Simulation summary

According to HSE06@PBE, monoclinic SnK₂Br₆ has a calculated E_gap (HOMO-LUMO) of 2.791 eV.
At the PBEsol level, the Al_Ti defect in trigonal TiSiC₂ in P3m1, no. 156 (site fraction 1/9) shows an a of 3.208 Å, a lattice constant c of 5.164 Å, a ⟨d⟩ from the doped site to its 4 NNs of 1.994 Å and a volume change per atom of 0.078 %.